DFT results

## the gas-phase protolysis SiHCl3 + CH3C(O)OH → SiHCl2OC(CH3)(O) + HCl
r2SCAN-D4//ωB97X-D3(BJ) results
ΔH_rxn at 298 K: 0.5 kJ mol⁻¹